Crystal, Symmetry, Method, Result
TiFe2Si, I4/mmm, DFT-r2SCAN, magnetization M 0.00 Bohr magnetons per atom
ScY3Ge3, R3c, DFT-r2SCAN, rms electron velocity at the Fermi level 2.63 10⁵ m/s